With r2SCAN, we obtain for germanium replacing zinc (Ge_Zn) in zinc-blende ZnS (space group #216) a d_min(Ge–S), q = +2 of 2.25 Å and a Δr(Ge) from the lattice site, q = +2 of 0.01 Å.